hydroxylated monoclinic HfO2(-111), with 2.3 terminal OH and 2.3 bridging OH per nm², band of the antisymmetric deformation of CH3 bonded to Al and Hf (the higher in wavenumber of 2 such; one mode per cell) at the reacting site after the step O-H* + AlMe3 → O-AlMe2* + CH4, 1.3 nm² cell
functional: DFT-PBEsol
remark: such values missed their lab check in r2SCAN+rVV10; the product may have lower forms
harmonic vibrational frequency: 1390 cm⁻¹

the reaction O2* → 2 O* on Rh(111) precovered with 1.3 hfac per nm², 1.57 nm² cell, hfac: hexafluoroacetylacetonate
functional: optB88-vdW//rev-vdW-DF2
remark: the same calculation in rev-vdW-DF2 missed its lab check on clean surfaces' barriers; the clean surface's cell may differ in width
ΔΔE_TS (covered − clean, each vs. gas phase): 0.04 eV

cubic iridium [Fm-3m], random substitution of iridium by copper, 5.8 per 100 lattice sites
functional: DFT-PBEsol
density: 22.0 g/cm³
relative volume difference from the pristine crystal with the same number of sites (uncertain by 0.5 percentage points or more): -0.8 %

monoclinic zirconium dioxide [P21/c], tantalum on the zirconium site (Ta_Zr), charge 0, spin 1/2, about C1 symmetry, nucleus: Zr with 7 O at 2.05 to 2.28 Å, 3.44 Å from the atom with the most spin
functional: DFT-HSE06
remark: hardly checked against measurements for such a metal; the isotropic part lacks core polarization
axial hyperfine parameter b of ⁹¹Zr (defined by A∥ = a + 2b): 0.65 MHz